Computed values

CuRuO2 [P21/m] by r²SCAN+U => total magnetic moment per atom 0.00 μB/atom
ZnBeTe$_{2}$ [P3m1, trigonal] by r2SCAN => volume per atom 25.6 Å3/atom
Mg$_{3}$BiSb$_{5}$ [I2$_{1}$2$_{1}$2$_{1}$, orthorhombic], temperature: 900, bands: hse06, carriers: electrons, doping: 19 by r²SCAN's bands fitted to HSE06's (with spin-orbit coupling) => energy gap E$_{g}$ of the band structure used, at the HSE06+SOC level 1.09 eV
NaSrGe$_{2}$O$_{6}$ [Fm$\bar{3}$m, cubic] by r²SCAN+rVV10 => volumetric mass density 5.50 g/cc, energy relative to competing phases 158 meV atom⁻¹, E$_{coh}$ 4.83 eV atom⁻¹, DOS(E$_{F}$) 0.30 per eV per atom